GeSi3O8 (space group P312) / SevenNet-l3i5 (machine-learned potential) / relative energy E_rel (reference: P3 ordering) -0.551 meV per atom